Calculated properties

DFT-HSE06 gives LiMg₂GaS₄ in I4̄2m a calculated band gap of 4.41 eV.

DFT-r2SCAN predicts that MgGeAs2 in I-42d has an electronic permittivity by r2SCAN of 10.01.

DFT-HSE06 gives LiB₆C in Amm2 a calculated least direct gap of 2.35 eV.

r²SCAN, against HSE06's band edges predicts that the point defect Znᵢ in Ca₅Ga₆O₁₄ in Cmc2₁ has a defect's deepest level, from the nearer band edge of 1.32 eV.

DFT-r2SCAN predicts that the point defect Sᵢ in zinc blende cadmium monosulfide has a binding energy of one added S atom of -1.56 eV, a volume that one added S atom takes up of 23.2 Å³ and a change of the cell's net moment with one S atom added of 0.00 μB.

DFT-r2SCAN predicts that D022 titanium trialuminide(112) surface in I4/mmm (remark: on (112), with the saddle 0.08 eV below the gas) has a barrier to splitting gaseous H2O in r2SCAN of 0.00 eV.

DFT-r2SCAN gives CuGa₃As₂Te₂ in P4̄m2 a bulk modulus of 63 GPa.

BEEF-vdW, on RPBE's structures predicts that the (110) surface of W2Si in I4/mcm (slab: large) has an adsorption energy of H by BEEF-vdW of -0.58 eV.

DFT-r2SCAN gives ScMnSi in P6̄2m a largest atomic moment of 3.39 μB, a magnetisation of 0.00 T, a size of the spin polarisation at Fermi level of 0.00 % and a lead of parallel spins over the best other order of -72 meV per magnetic atom.

GW (G0W0 from r²SCAN) predicts that β-osmium tetraphosphide (start: r²SCAN) has a calculated band gap of 1.84 eV. When it is measured, the band gap is 0.6 eV (h, triclinic, powder, 450 to 500 K, thermal gap, twice the resistivity activation energy, resistivity vs temperature).

DFT-r2SCAN predicts that Ta₆Zn₇ in R3̄m has a volume of 15.3 Å³/atom.

DFT-PBEsol predicts that Ta₅GaSn₂ in I4/mcm has a volume of 17.8 Å³/atom.

r²SCANh gives BiTa₃O₉ in P2₁/m a magnetic moment of 0.00 μB/atom.

DFT-r2SCAN gives Ti15OsSi16 in Cm a shear modulus of 95 GPa and a Young's modulus of 238 GPa.

DFT-r2SCAN predicts that Sc₃AlB(100) surface in Pm3̄m has a surface energy of 1.20 J/m2.

r²SCAN+rVV10 predicts that Ba₂SnAs₂ in P2₁/c (elements: metals) has an energy of the cheapest swap of two unlike atoms of 1.09 eV.

DFT-r2SCAN predicts that Sr₃Ag₂(0001) surface in R3̄ has a work function of 2.62 eV.

DFT-r2SCAN gives Sc₃GeN₂(101̄1) surface in P6₃/mmc a surface energy of 1.62 J/m2.

DFT-r2SCAN gives Ag2ZnSiSe4 in I-4 a formation energy of -0.47 eV/atom.

r²SCAN+rVV10 gives BaSrZrNbO₆ in F4̄3m a shear modulus of 94 GPa and a Young's modulus of 240 GPa.

DFT-r2SCAN predicts that AuSn₂P in R3̄m has a density of 8.72 g/cm³, an energy above competing phases of 35 meV/atom, a cohesive energy of 3.39 eV/atom and a states at Fermi level of 0.30 per eV per atom.

r²SCAN+rVV10 gives Mn₃FeS₆ in R3̄ a density of 3.96 g/cm³, an energy above competing phases of 47 meV/atom, a cohesive energy of 4.19 eV/atom and a states at Fermi level of 0.35 per eV per atom.

DFT-r2SCAN gives PmBi₂ in Pnma a volume of 31.5 Å³/atom.

DFT-r2SCAN gives the point defect V_O⁰ in Sr₂SnO₄ (distrontium stannate) in Cmce a change of the net moment by a vacancy of 0.00 μB.